When Al4S3Se3 (#8) is calculated with rVV10 (remark: without LO-TO splitting), the highest zone-center phonon is 481 cm⁻¹. We ran HISS on CuScSn (#186) (remark: without LO-TO splitting) and found that its highest zone-center phonon is 267 cm⁻¹. We ran DFT-PBEsol on Br2I2In2Sn (#12) (remark: without LO-TO splitting) and found that its highest zone-center phonon is 119 cm⁻¹. When Hf2SnS4TeSe (Cm) is calculated with r2SCAN+D3(BJ) (remark: without LO-TO splitting), the highest zone-center phonon is 319 cm⁻¹. When BeHg3S2Se2 (#42) (-1% biaxial strain parallel to (001)) is calculated with DFT-r2SCAN (remark: without LO-TO splitting), the highest zone-center phonon is 519 cm⁻¹. We ran DFT-r2SCAN on BeCd2MgSSe3 (#6) (remark: without LO-TO splitting) and found that its highest zone-center phonon is 437 cm⁻¹. We ran DFT-PBEsol on As6In7P (#160) (remark: without LO-TO splitting) and found that its highest zone-center phonon is 309 cm⁻¹. We ran EAM (force field) on Au3Cu5 (#65) (-1.2% biaxial strain parallel to (001)) (remark: without LO-TO splitting) and found that its highest zone-center phonon is 230 cm⁻¹. When YSc2AlN4 (R-3m) (at 9 GPa) is calculated with PET-OMat-S (machine-learned potential) (remark: without LO-TO splitting), the highest zone-center phonon is 677 cm⁻¹. When In2Te (#63) is calculated with DFT-r2SCAN (remark: without LO-TO splitting), the highest zone-center phonon is 110 cm⁻¹. We ran DFT-HSE06 on SrNiRuGe2 (I-4m2) (-1.5% biaxial strain in the (001) plane) (remark: without LO-TO splitting) and found that its highest zone-center phonon is 299 cm⁻¹. When In2SSeTe (#8) is calculated with DFT-PBEsol (remark: without LO-TO splitting), the highest zone-center phonon is 282 cm⁻¹.